Q: What does r²SCAN+rVV10 give for the reaction O-H* + Sn(NMe2)4 → O-Sn(NMe2)3* + HNMe2 (first ligand exchange) on a-SiO2 with 4.1 OH/nm² (lateral cell area of 1.45 nm²) (remark: not checked against measurements; one patch of a glass that a learned potential made)?
A: The ΔE_ads before reaction (negative if bound) is -1.62 eV, the reaction energy ΔE, separated reactants → separated products is -1.55 eV, the reaction energy at the most stable site found, from separated reactants to separated products is -1.64 eV, the E(adsorbed products) − E(separated reactants), before desorption is -2.06 eV and the desorption energy of the gaseous product is 0.52 eV.

Q: What does HSE06-D3(BJ)//r²SCAN+rVV10 give for the reaction AsH2C(CH3)3(g) → AsHC(CH3)3* + H* (dissociative adsorption) at neighbouring atoms of two dimers in one row (bare Si and bare Si) on otherwise hydrogen-terminated Si(001) 2x1 surface (lateral cell area of 2.36 nm²) (remark: not checked against measurements)?
A: The ΔE_ads before reaction (negative if bound) is -1.46 eV and the reaction energy relative to the separated reactants is -2.99 eV.